Computed values

Formula; Space group; Case; Theory; Remark; Result
Ru; P63/mmc; cleavage through a sheet of Se on Ru sites in the (0001) plane, 3.95 Se per nm² or 1 per 4 primitive cells of the plane, neutral cell, cut between atomic planes 2.13 Å apart; r2SCAN+rVV10 on r2SCAN geometries; the same calculation in r2SCAN missed its lab check; "change in relaxed ideal work of fracture per Se atom (energy at the new surface minus that in the bulk, negative if embrittling) -2.99 eV; relative change in relaxed work of separation with respect to the pure crystal -28.9 %"
GaN; -; In incorporated on the Ga sublattice complexed with a missing N atom, charge +2, spin 1/2, about Cs symmetry, nucleus: Ga with 4 N at 1.92 to 2.01 Å, 5.19 Å from the atom with the most spin; PBEsol on HSE06 geometries; -; "⁶⁹Ga quadrupole coupling constant 19.0 MHz; ∫(ρ↑ − ρ↓) dV over the atom's Voronoi cell 0.004 electrons"
amorphous indium-zinc oxide (2:1 In:Zn); -; "In atom (bonded to 5 O; 2.87 Å from the defect) at interstitial H (charge -1; as H on metal; nearest metals Zn at 1.6 Å, Zn at 1.7 Å, In at 2.9 Å, In at 3.3 Å and Zn at 3.6 Å)"; r2SCAN; "not checked against measurements; a learned potential made the glass; usually not the lowest form at this charge; includes a lasting rearrangement of the glass; without the cell's charged background, about 0.2 eV higher per unit of positive charge; with the core hole its sign may differ"; "initial-state chemical shift of the In 1s binding energy from its mean in the defect-free film 0.34 eV; change in the atom's initial-state In 1s binding energy on introducing the defect 0.40 eV"
bare (0001)-oriented titanium surface; -; "surface Ti atom (bonded to 9 Ti, and to Cl of the adsorbate; level with the adsorbate-free surface's top heavy atom; one of 5 alike) beside the adsorbed product of the step WCl5 → WCl4* + Cl*, at a coverage of 0.84/nm²"; RPBE ΔSCF on r2SCAN+rVV10 geometries; "its lab check passed, but had no case like this; the product may have lower forms"; "Ti 2p3/2 BE (vs. EF, one-point calibration to experiment) 453.76 eV; binding energy offset of the titanium 2p3/2 photoemission peak from the substrate's own peak 0.02 eV"
fluorinated ZnO(10-10) (wurtzite) with F at 11.9 per nm²; -; "surface Zn atom (bonded to 3 F and O, and to O of the adsorbate; 1.3 Å below the adsorbate-free surface's top heavy atom) beside reacted hexafluoroacetylacetone (enol) (split into C5HF6O2 (on Zn) and H (on O)), at a coverage of 0.75/nm²"; r2SCAN ΔSCF on r2SCAN+rVV10 geometries; "its lab check passed, but had no case like this; the surface is metastable, as it has a lower form; other products may be lower"; "binding energy offset of the zinc 2p3/2 photoemission peak from the substrate's own peak 0.42 eV; Zn 2p3/2 CLS in the initial-state approximation, relative to the substrate peak -0.40 eV; final-state contribution to the Zn 2p3/2 core-level shift relative to the substrate peak 0.82 eV"
3C-SiC(001)-2×1, otherwise covered with H; -; reaction CH3Cl(g) → CH3* + Cl* (dissociative adsorption) at the two atoms of one dimer (bare Si and bare Si), lateral cell area of 1.52 nm²; transition-state theory on RPBE//r2SCAN+rVV10; r2SCAN+rVV10 missed its lab check on barriers; "log rate (base 10, s⁻¹ per free site) with the gas at 1 Torr as the initial state, at 1100 °C 1.7; log rate (base 10, s⁻¹ per free site) with the gas at 1 Torr as the initial state, at 1350 °C 2.1; log rate (base 10, s⁻¹ per free site) with the gas at 1 Torr as the initial state, at 1600 °C 2.4"
GaAs; F-43m; Ge on As's site at the Ga core of the 30° Shockley partial, Burgers vector 1/6⟨112⟩, line along ⟨110⟩, glide plane (111), core structure: glide set, with its core atoms paired along the line, one defect per 16.0 Å of line; HSE06 on r2SCAN geometries; "not checked against measurements; includes the potential of a charged line, which depends on the cell"; core-site defect level (+1/-1) above bulk Ev 0.68 eV
rutile (TiO2); -; N interstitial defect; HSE06; "a lower state may be missing; a charge may not be stable; the host's gap is unsure; this method missed its lab check"; "(−/3+) thermodynamic transition level above the valence band edge 2.16 eV; (−/3+) thermodynamic transition level below the conduction band edge 1.25 eV"
CH3CH(CH)N adsorbate on the Co/Si-terminated CoSi2(110) facet; -; -; optB88-vdW//rev-vdW-DF2; the same calculation in rev-vdW-DF2 missed its lab check; E_f [CH4(g)/NH3(g)/H2(g) reference] 1.87 eV
5-atom Mg cluster on the clean buckled-dimer Si(100)-p(2×2) surface; -; lowest total energy among the structures sampled, no cluster-surface reaction; rev-vdW-DF2; "the same calculation in r2SCAN+rVV10 missed its lab check; may include a change of the surface itself; an atom lies within the surface; a cluster changed between flat and heaped in this method"; "cluster binding energy per atom vs. separated adatoms on the surface (positive = bound) 0.02 eV; detachment energy of one atom to an isolated adatom -0.07 eV"
dissociation of adsorbed NiCl2 into adsorbed NiCl and Cl on Al/Ni-terminated NiAl(110) with 12.8 preadsorbed Al atoms per nm²; -; lateral cell area: 0.94 nm²; optB88-vdW//rev-vdW-DF2; "the same calculation in rev-vdW-DF2 missed its lab check on clean surfaces' barriers; the surface itself rearranges"; reverse barrier referenced to the products adsorbed separately 0.53 eV
BN; F-43m; C on B's site next to interstitial H, charge -2, atom: N with 1 C at 1.47 Å and 3 B at 1.51 to 1.62 Å, 1.5 Å from the defect; r2SCAN; -; "ground-state Bader charge of N -1.93 e; Δq_Bader(N) relative to the pristine bulk 0.26 e"
a (111) superlattice of perovskite SrZrO3 and BaZrO3; -; 3 and 1 cation planes in turn, stress-free, space group P21; HSE06 on r2SCAN+rVV10 geometries; not checked against measurements; theoretical bandgap 5.23 eV
As-site vacancy near the interface of Al2O3 atop As-terminated In0.5Ga0.5As(001); -; 3.8 Å into the In0.5Ga0.5As from interface 1, the upper As-terminated (001) face of In0.5Ga0.5As against Al2O3, site bonded to 2 Ga + 2 In; HSE06; "one site in one model; the defect moves or rebonds away from this site"; "net spin moment, q = -3 0.00 μB; minimum gallium–gallium separation across the vacancy in the -3 charge state 2.43 angstrom"
Al2O3 film on the Si(001) substrate; -; "Al atom (bonded to 4 O at 1.71 to 1.86 Å; 4.5 Å from the defect's centre; 3.2 Å into the amorphous Al2O3 from the interface) at a Si dangling bond (backed by two Si and one O) (charge 0; spin moment 1 μB; 0.6 Å into the Si from the interface) in a stack"; r2SCAN ΔSCF on HSE06 geometries; "atoms' shifts narrowly missed their lab check; one small model of the interface; the mean of any spin-split line; the frozen core made Al's shifts 12% off in test molecules"; defect-induced shift in the Al 2p binding energy of the same atom -0.03 eV
trivalent germanium center back-bonded to three silicon atoms near the SiO2/Si0.75Ge0.25(001) interface (relaxed Si0.75Ge0.25); -; 0.5 Å into the Si0.75Ge0.25 from interface 2, total charge 0, reaction: Ge-H → bare Ge + H in a nearby bond; RPBE + transition-state theory with a kT/h prefactor; "one path at one site in one model; more than one step, with one saddle converged; the same calculation in HSE06 missed its lab check"; "log10 of the ZPE-corrected forward rate constant in s⁻¹ at 125 °C -11.6; log10 of the ZPE-corrected forward rate constant in s⁻¹ at 400 °C -1.4"